We ran r2SCAN+U+rVV10 on K$_{3}$Mn$_{2}$GeCl$_{9}$ (P$\bar{3}$m1) and found that its m$_{e}$* is 0.65 m0.